orthorhombic Bi2SiO5 (space group Cmc21) / DFT (r2SCAN) / hole mass in the heaviest direction 5.28 mₑ / holes' distance to the next band at their edge 0.57 eV / electrons' least distance to the next band, among the states near their edge 0.92 eV / holes' least distance to the next band, among the states near their edge 0.44 eV
Br6 Hg1 Pb2 (space group P-1) / DFT (r2SCAN) / hole mass in the heaviest direction 4.81 mₑ / holes' distance to the next band at their edge 0.41 eV / electrons' least distance to the next band, among the states near their edge 0.72 eV / holes' least distance to the next band, among the states near their edge 0.21 eV / mean mass of the heavier carrier in r2SCAN 1.35 mₑ / ratio of the heavier carrier's mean mass to the lighter one's in r2SCAN 1.24
1T-PtS2 / r2SCAN+rVV10 / hole mass in the heaviest direction 0.81 mₑ / density-of-states mass of the holes 3.36 mₑ / holes' distance to the next band at their edge 1.02 eV / holes' least distance to the next band, among the states near their edge 0.92 eV
Bi1 Ir1 Ti1 (space group F-43m) / r2SCAN+rVV10 / hole mass in the heaviest direction 0.88 mₑ / holes' distance to the next band at their edge 0.00 eV / electrons' least distance to the next band, among the states near their edge 0.38 eV / holes' least distance to the next band, among the states near their edge 0.00 eV